Task: estimate the DFT (r2SCAN) result for a (011) slab of In₂Au₉La₃ (Immm, no. 71).
Answer: work function 4.03 eV

Q: What does the study of a defect (r2SCAN+rVV10, against HSE06's band edges) give for substitutional Co on the In site (Co_In) in In₂SbAs (P4̄m2, no. 115)?
A: The mid-gap defect formation energy in the most favourable chemical-potential limit is 1.47 eV.

Q: What does r2SCAN+rVV10 give for GaNiY (Pnma, no. 62)?
A: The modulus of elasticity in shear is 32 GPa and the E-modulus is 86 GPa.

Task: estimate the DFT (r2SCAN) result for Al₄Fe₃Mn₂ (P3̄1m, no. 162) (spin-paired calculation).
Answer: volume per atom 11.5 Å^3/atom

Q: What does DFT (r2SCAN) give for the (112) surface of Ti5In2 (C2/m)?
A: The work function is 4.35 eV.

Task: estimate the G0W0 with spin-orbit coupling result for thortveitite-type In2Ge2O7 (C2/m).
Answer: calculated VBM–CBM gap 4.54 eV
Experimentally, it has a band gap of 4.43 eV.

Task: estimate the DFT (r2SCAN) result for C15 CaNi2 (Fd-3m).
Answer: formation energy from the elements -0.12 eV atom⁻¹

Task: estimate the G₀W₀@r2SCAN result for Al₄CdP₄Se (R3m, no. 160).
Answer: calculated Eg^G₀W₀ 2.66 eV

Q: What does DFT (r2SCAN) give for TiTa2Mo (Immm)?
A: The mass per unit volume is 12.26 g/cm^3, the E_compound − E_competing phases is 52 meV per atom, the cohesion energy is 6.62 eV atom⁻¹ and the DOS at the Fermi level is 1.01 per eV per atom.

Q: What does DFT (r2SCAN) give for NbO₅As (P4/nmm, no. 129)?
A: The compression modulus is 101 GPa.

Q: What does hybrid DFT (HSE06) give for monazite-type terbium(III) phosphate (remark: 4f levels left out)?
A: The calculated smallest direct gap is 7.80 eV.

Task: estimate the hybrid DFT (HSE06) result for CsDyBeTe3 (Cmcm).
Answer: formation energy from the elements -1.22 eV atom⁻¹

Task: estimate the r2SCANh result for Al₂₄Ga₇SbN₃₂ (Cm, no. 8).
Answer: calculated Eg^SOC 2.80 eV, mass per unit volume 4.12 g/cm^3 and E_compound − E_competing phases 71 meV per atom

Task: estimate the DFT (r2SCAN) result for CuLuSrSe₃ (Cmcm, no. 63).
Answer: formation energy from the elements -1.75 eV atom⁻¹

Task: estimate the DFT (r2SCAN) result for interstitial He (Heᵢ) in CrB-type scandium monosilicide.
Answer: binding energy Eb of one inserted He atom -2.28 eV, effective volume of one added helium atom 5.0 Å³ and change in total magnetic moment of the cell on adding one He atom 0.00 μB

Task: estimate the DFT (r2SCAN) result for Zn₂Gd (Imma, no. 74).
Answer: largest atomic magnetic moment 7.25 μB, μ_0M_s 1.50 T, spin polarization ratio at the Fermi energy (absolute value) 14 % and energy of the lowest non-ferromagnetic order relative to the ferromagnetic state 13 meV per magnetic atom

Task: estimate the r2SCAN+rVV10 result for K₂P₂S₆ (Immm, no. 71).
Answer: compression modulus 17 GPa

Q: What does DFT (r2SCAN) give for a (0001) slab of MgCa₂BaSi₂O₈ (P3̄, no. 147)?
A: The γ_surf is 1.07 J/m².

Q: What does r2SCAN+rVV10 give for LaCu4Zn2 (Pnma)?
A: The modulus of elasticity in shear is 34 GPa and the E-modulus is 92 GPa.

Task: estimate the the study of adsorption in HSE06+D4 (starting from r2SCAN's structures) result for a (112̄1) slab of ReZrSi (P6̄2m, no. 189) (remark: on one of two sides that nearly tie).
Answer: H adsorption energy (HSE06+D4) -1.59 eV

Q: What does DFT (r2SCAN) give for PdMoHf₂ (P4/mmm, no. 123)?
A: The compression modulus is 164 GPa.

Task: estimate the r2SCAN+rVV10 result for Pb₃GeI₈ (R3̄m, no. 166).
Answer: volume per atom 40.5 Å^3/atom

Q: What does r2SCANh give for Be8PbGe7As4P12 (P1)?
A: The formation energy from the elements is -0.29 eV atom⁻¹.

Task: estimate the DFT (r2SCAN) result for the (011) surface of SrCaAl4O8 (P21).
Answer: γ_surf 1.49 J/m²

Q: What does MS2 give for Ga₄Zn₇Y₃ (C2/m, no. 12)?
A: The volume per atom is 17.4 Å^3/atom.

Task: estimate the SCAN result for interstitial He in Ba2LaRuO6 (C2/m).
Answer: binding energy Eb of one inserted He atom -1.11 eV, effective volume of one added helium atom 4.9 Å³ and change in total magnetic moment of the cell on adding one He atom 0.00 μB

Task: estimate the DFT (r2SCAN) result for CdCu₂SiTeSe₃ (Cm, no. 8).
Answer: modulus of elasticity in shear 25 GPa and E-modulus 67 GPa

Q: What does HSE06 with spin-orbit coupling where it matters, at 300 K give for stannite SnCdCu₂Te₄?
A: The density of states effective mass of holes calculated with the HSE06 hybrid functional is 0.41 m_e.

Q: What does DFT (r2SCAN) give for YMgNi4 (F-43m) (remark: the magnetic order is undecided)?
A: The largest atomic magnetic moment is 0.16 μB, the μ_0M_s is 0.07 T, the spin polarization ratio at the Fermi energy (absolute value) is 26 % and the energy of the lowest non-ferromagnetic order relative to the ferromagnetic state is 1 meV per magnetic atom.

Q: What does DFT (r2SCAN) give for ZnMg₃Sc₄ (P4/mmm, no. 123)?
A: The mass per unit volume is 3.00 g/cm^3, the E_compound − E_competing phases is 10 meV per atom, the cohesion energy is 2.96 eV atom⁻¹ and the DOS at the Fermi level is 0.83 per eV per atom.

Q: What does DFT (r2SCAN) give for Sr4CoO6 (R-3c)?
A: The mass per unit volume is 5.40 g/cm^3 and the cohesion energy is 5.13 eV atom⁻¹.

Task: estimate the r2SCAN with spin-orbit coupling result for Cu2CdSiSe4 (I-42m).
Answer: coefficient of the k-linear term in the conduction-band-edge spin splitting calculated with r2SCAN 0.10 eV Å, r2SCAN Rashba fraction of the CBM spin texture 0.00 %, fraction of the CBM spin texture along a single axis (r2SCAN) 50 %, overall proportion of CBM spin polarization along one axis from r2SCAN 50 % and valley splitting at the valence band maximum (r2SCAN) 0.000 meV